Calculated properties

At the DFT-PBEsol level, Nb₄Ru₅Zn (#123) shows a density of states within about 0.2 eV of the Fermi energy of 0.986 states/eV per atom.
According to DFT-PBEsol, Ba₂Ga₃InO₈ (#166) has a bulk modulus K of 128 GPa.
At the HSEsol level, a (010)-oriented film of Ca₂MnO₄ (slab thickness of about 14 Å, indexed in the ordered cell, Ca atoms nearest the surface replaced with Mg) shows a highest spin moment of any atom of 2.872 Bohr magnetons.
According to DFT-HSE06, CoLaN₃ (#12) has a calculated largest energy gap near the Fermi level of 1.362 eV and a calculated energy separation between the highest filled and lowest empty states of 1.362 eV.